Simulation summary

[DFT-r2SCAN] tetragonal AgRbC2 (P4/mmm, No. 123): lowest Γ-point phonon frequency excluding acoustic modes (imaginary reported as negative) = 42.51 cm-1, mean clamped-ion dielectric constant = 3.160, orientationally averaged refractive index in the long-wavelength limit = 1.778, optical birefringence (extraordinary minus ordinary) = 0.449
[DFT-PBEsol] Li3H3P2 (Pm) (remark: doubtful): CBM effective mass = 0.58 m_0
[DFT-HSE06] KAg3ZrSe4 (P-43m), +0.8% uniaxial strain along [110]: computed smallest direct gap = 2.819 eV, strain energy = 0.068 meV/atom, uniaxial stress (+ tensile, − compressive) = 0.087 GPa
[PET-OMat-S (machine-learned potential)] tetragonal RuIrTiGe (I-4m2, No. 119): c44 = 76.07 GPa, Hill-averaged Poisson ratio = 0.340, longitudinal sound speed in the polycrystalline material = 5.240 km s⁻¹, isotropic aggregate VS = 2.583 km s⁻¹, Debye temperature ΘD from the average sound velocity = 354.6 K
[DFT-HSE06] cubic IrTa3 (Pm-3n, No. 223): electronic DOS in a window of about ±0.2 eV centered on the Fermi energy = 0.210 states/eV per atom, G_VRH = 145.2 GPa, E_VRH = 368.4 GPa, c11 = 542.3 GPa, c12 = 126.4 GPa, c44 = 113.8 GPa
[DFT-HSE06] cubic Cu4ZrLi (F-43m, No. 216): electronic DOS in a window of about ±0.2 eV centered on the Fermi energy = 0.441 states/eV per atom, G_VRH = 51.05 GPa, E_VRH = 131.8 GPa, c11 = 154.4 GPa, c12 = 80.67 GPa, c44 = 63.51 GPa
[DFT (LDA)] tetragonal NiPtGe (P4/nmm, No. 129): electronic DOS in a window of about ±0.2 eV centered on the Fermi energy = 0.167 states/eV per atom
[PET-OMat-S (machine-learned potential)] tetragonal MnV3 (P4/mmm, No. 123): formation energy = -0.2 eV/atom
[LDA (VWN)] monoclinic Al4AgMg (C2/m, No. 12), (001) biaxial strain, ε = +0.8%: electronic DOS in a window of about ±0.2 eV centered on the Fermi energy = 0.372 states/eV per atom
[DFT (LDA)] ilmenite-type MnNaCl3: largest local spin magnetic moment μ_spin = 4.529 μB
[DFT-PBEsol] monoclinic Co3FeMn2Si6 (C2/m, No. 12): Mn–neighbour distance averaged over the 8 closest atoms = 2.378 Å, Fe–neighbour distance averaged over the 8 closest atoms = 2.381 Å
[optB88-vdW] monoclinic Al3In3As2N3Sb (Cm, No. 8): computed band-gap energy = 0.0 eV